Calculated properties

[r2SCAN ΔSCF] α-quartz SiO2 (P3221), interstitial Li, charge +1, atom: O with 2 Si at 1.65 Å and 1 Li at 1.98 Å, 2.0 Å from the defect (remark: such values missed their lab check): O 1s binding energy shift with respect to the pristine bulk = 1.48 eV, O 1s initial-state CLS vs. defect-free bulk = 1.54 eV, final-state contribution to the O 1s core-level shift relative to the perfect crystal = -0.06 eV